DFT results

[TM] AgCo3Ru in R3m: mean density of states in a window of roughly ±0.2 eV centred on E_F = 1.125 states/eV per atom, electron spin polarization in an energy window around E_F = -36.72 %, maximum site-projected spin moment = 1.837 μ_B
[PET-OMat-S (machine-learned potential)] Pt6Co5Si in Cmmm: minimum optical phonon frequency ω_min at the Γ point (imaginary modes negative) = 56.68 cm^-1
[GGA-PBEsol] TlHF2 in P6_3/mmc: formation energy = -1.7 eV atom⁻¹
[rSCAN] Fe3PtNi2 in Pmma (remark: doubtful: it includes the strain energy of another functional's geometry): formation energy = -0.2 eV atom⁻¹
[OFR2] Fe4IrPdGe2 in P-4m2: mean density of states in a window of roughly ±0.2 eV centred on E_F = 0.461 states/eV per atom, electron spin polarization in an energy window around E_F = -20.87 %, maximum site-projected spin moment = 2.727 μ_B
[DFT-LDA] Zn3GeS2Se2 in Cmmm: mean density of states in a window of roughly ±0.2 eV centred on E_F = 0.129 states/eV per atom
[HSE06 hybrid DFT] Rb2SnBr2I2 in I4/mmm, on the lattice of Rb2GeBr2I2: bulk elastic modulus = 22 GPa
[HSEsol] MgHgS2 in P3m1: theoretical bandgap = 1.7 eV